First-principles data

compound; case; functional; remark; adsorption energy of the reacted state relative to the gas-phase molecule (negative if exothermic) [eV]
BCl₃ adsorbed on Si(100)-(2×1) with one OH and one H per dimer, all OH on the same side of the row; coverage 0.85 per nm², reacted: split into BOHCl2 (with OH from the surface, unbound) and Cl (on Si), 1 B-Cl bond opened; ωB97M-V//r²SCAN+rVV10; "not checked against measurements; other products may be lower"; -1.36
CF3 adsorbed on α-cristobalite SiO2(101) with 4.9 single silanols per nm²; coverage 0.61 per nm², reacted: split into CHOF2 (with OH from the surface, unbound) and F (on Si), 1 C-F bond opened; HSE06-D3//r²SCAN+rVV10; "the same calculation in r2SCAN+rVV10 missed its lab check; other products may be lower"; -1.09